Calculated properties

We ran HSE06+D3(BJ)//r2SCAN+rVV10 on Fe_2 cluster on 1L-WS2 (non-reacted adsorption configuration) (remark: the same calculation in r2SCAN+rVV10 missed its lab check; rests on an intact structure that is metastable against reacting with the surface) and found that its E_upright/heaped − E_flat is -0.21 eV.

We ran HSE06 on As on In's site near the interface of HfO2 on In-terminated InAs(001) (0.9 Å into the InAs from interface 2, the lower cation-terminated (001) face of InAs against HfO2, at a site bonded to 2 As + 2 O) (remark: one site in one model; this method missed its lab check) and found that its effective U for charge state +1 is -0.26 eV.

When a lone V ad-atom on Ag(111) is calculated with transition-state theory on PBEsol with r2SCAN+rVV10's prefactor (remark: the same calculation in r2SCAN+rVV10 missed its lab check on barriers; only a scale, as the barrier is under 3 kT), the adatom hop rate per path along the easy diffusion direction at 25 °C is 4.2e+11 s⁻¹, the adatom hop rate per path along the easy diffusion direction at 100 °C is 5.6e+11 s⁻¹, the adatom hop rate per path along the easy diffusion direction at 250 °C is 7.7e+11 s⁻¹ and the adatom hop rate per path along the easy diffusion direction at 400 °C is 9.2e+11 s⁻¹.

When the reaction Ti(CH3)Cp2* → TiCp2* + CH3* on Si/Ti-terminated Ti5Si3(0001) is calculated with r2SCAN+rVV10//rev-vdW-DF2 (remark: this method puts whole depositions too far uphill; run without spin, with rev-vdW-DF2's change with spin added; the program warned about an electronic state; an adsorbate's ring lies on the surface, and has nearly left its metal), the energy of reaction with all species adsorbed separately is -0.93 eV.

We ran r2SCAN on a Ga atom (bonded to 4 O; 3.88 Å from the defect) at interstitial H (charge -1; as a hydroxyl; nearest metals Ga at 2.4 Å, Ga at 2.5 Å, Ga at 2.7 Å, Ga at 2.9 Å and Ga at 3.2 Å) in amorphous Ga2O3 (remark: such values missed their lab check; a learned potential made the glass; metals trap two of the electrons; includes a lasting rearrangement of the glass) and found that its NQCC C_Q for Ga-71 is 15.4 MHz and its EFG asymmetry parameter η is 0.89.

When gaseous Ti(SH)3 (name: tris(sulfanyl)titanium) is calculated with binary-encounter-Bethe (BEB) theory on G0W0 levels//ωB97X-D3(BJ) (remark: not checked against measurements), the total cross section for ionization by electron impact at 70 eV is 16.6 Å², the total cross section for ionization by electron impact at 100 eV is 15.6 Å², the total cross section for ionization by electron impact at 200 eV is 11.8 Å², the total cross section for ionization by electron impact at 500 eV is 6.71 Å² and the total cross section for ionization by electron impact at 1000 eV is 4.01 Å².

When an O atom (bonded to 2 Ga and 1 Zn; 2.81 Å from the defect) at an O vacancy with one H 3.9 Å away (charge -1; as H on metal; the missing O was bonded to 2 Ga and 1 Zn; the metals nearest to the vacant site are Zn at 1.2 Å, Ga at 1.8 Å, Ga at 2.2 Å, Zn at 3.1 Å and Zn at 3.6 Å) in amorphous phase of In-Ga-Zn-O with 1:3:2 cation stoichiometry is calculated with r2SCAN (remark: such values missed their lab check; a learned potential made the glass; metals trap two of the electrons, and in HSE06 such forms are almost never as stable as charge +1; includes a lasting rearrangement of the glass), the ¹⁷O QCC (C_Q) is 5.95 MHz and the EFG asymmetry parameter η is 0.55.

We ran r2SCAN molecular dynamics on one impact of a neutral 15 eV Ar atom on (2×1)-reconstructed Si0.5Ge0.5(100) surface with every dimer atom capped by a single Cl (normal incidence (polar angle 0°), aim point 0.1 Å from the centre of the widest inter-atomic gap at the top, impact parameters 1.85 Å to Ge 1.2 Å below the top and 0.23 Å to Ge 2.5 Å below the top, slab temperature 0 K) (remark: not checked against measurements; one trajectory, not a mean) and found that its number of substrate bonds left broken is 0.00.

We ran RPBE at r2SCAN's lattice on the (B_Ga + Be_Ga) complex in wurtzite GaN (charge 0, Cs symmetry, local vibrational mode: the 3rd highest of 11) (remark: may lie within the host's longitudinal optical band) and found that its harmonic vibrational frequency is 786 cm^-1.

When Al(C2H5)3 adsorbed on Al/Ni-terminated NiAl(110) precovered with 1.2 acac per nm² (1.64 nm² cell, acac: acetylacetonate) is calculated with rev-vdW-DF2 (remark: this method missed its lab check on clean surfaces; the clean surface's cell may differ in width), the change in E_ads with respect to the pristine surface (positive = less strongly bound) is -0.05 eV.

We ran HSE06 on r2SCAN geometries on an O atom (bonded to 2 In and 2 Ga; to 1 In and 2 Ga without the defect; 3.33 Å from the defect) at an O vacancy holding one H (charge +1; as H on metal; the missing O was bonded to 1 In, 2 Ga and 1 Zn; nearest metals Ga at 1.8 Å, In at 2.3 Å, Ga at 2.8 Å, Zn at 2.9 Å and Zn at 3.2 Å) in amorphous phase of In-Ga-Zn-O with 1:4:1 cation stoichiometry (remark: such values missed their lab check; a learned potential made the glass) and found that its ¹⁷O QCC (C_Q) is 4.09 MHz.

When the aqueous [Ga(H2PO4)3(H2O)3] complex (octahedral, singlet, ligand bound by 3 phosphoryl O, protonated at phosphoryl O ×6; ligand, in any protonation state: phosphate) is calculated with ωB97M-V/SMD//B3LYP-D4 with no outer waters (remark: a structure keeps a stray imaginary mode), the IAO charge on Ga is 1.30 e, the IAO ligand charge q(H2PO4), mean per ligand is -0.61 e, the mean net charge per inner-sphere water molecule in the intrinsic atomic orbital basis is 0.18 e and the most positive IAO partial charge among the hydrogen atoms is 0.447 e.

We ran rev-vdW-DF2 on HCOO on Ir(111) + 2.5 Me-amd/nm² precoverage (1.61 nm² cell, Me-amd: N,N'-dimethylacetamidinate) (remark: this method missed its lab check on clean surfaces; the clean surface's cell may differ in width) and found that its change in E_ads with respect to the pristine surface (positive = less strongly bound) is 0.01 eV.

When a surface Ti atom (bonded to 8 Si, and to C of the adsorbate; 0.1 Å below the adsorbate-free surface's top heavy atom; one of 2 alike) beside intact adsorbed CF on pristine C54 TiSi2(001) (adsorbate coverage of 0.64 per nm²) is calculated with r2SCAN on r2SCAN+rVV10 geometries (remark: the thin slab distorts; the surface is metastable, as it has a lower form; at best metastable, as a reacted form is lower), the ground-state partial charge on Ti from Bader analysis is 1.26 e, the QTAIM charge of Ti in the presence of the core hole, including the hole's charge is 0.86 e and the highest minus lowest initial-state Ti 2p3/2 core-level shift (CLS) among like atoms is 0.13 eV.

We ran PBEsol on P42/nmc tetragonal Hf0.5Zr0.5O2, K on 6.25% of cation sites, compensating O vacancies on 4.69% of O sites (fully relaxed Hf15Zr15K2O61 supercell, one special quasi-random structure) (remark: not checked against measurements; the tetragonal cell is distorted, and is tetragonal only on average) and found that its shortest pseudocubic lattice parameter is 5.105 Å, its intermediate edge length of the pseudocubic cell is 5.110 Å and its largest of the three pseudocubic cell lengths is 5.149 Å.

When the protonolysis reaction Mo(OH)3F3(g) + H2O(g) → Mo(OH)4F2(g) + HF(g) is calculated with ωB97M-V//ωB97X-D3(BJ) (remark: this method missed its lab check on activation energies), the activation enthalpy ΔH‡ at 298 K for the singlet pathway from isolated reactants is 39.2 kJ mol⁻¹.